compound & symmetry & method & compression modulus [GPa] \\
\hline
GdMg$_{2}$Ru & #63 & r2SCAN & 66 \\
Ba$_{5}$YO$_{6}$ & #12 & r2SCAN & 82 \\
LuPt$_{3}$B & #99 & r2SCAN & 202 \\
ZrNbGa & #139 & r2SCAN & 139 \\
Ta7Nb8PbC16 & P-1 & r2SCAN & 291 \\
Sr3GaGe3 & C2/m & r2SCAN+rVV10 & 44 \\
Sc$_{3}$Zr$_{2}$ & #12 & r2SCAN & 67 \\
La$_{3}$Au$_{4}$In$_{7}$ & #12 & r2SCAN & 78 \\
Rb$_{3}$SbS$_{3}$ & #198 & r2SCAN & 16 \\
Li$_{5}$Ti$_{3}$O$_{8}$ & #166 & r2SCAN & 129 \\
Hf$_{2}$AuAl$_{3}$ & #166 & r2SCAN & 142 \\
PrMgGe & #129 & r2SCAN & 64 \\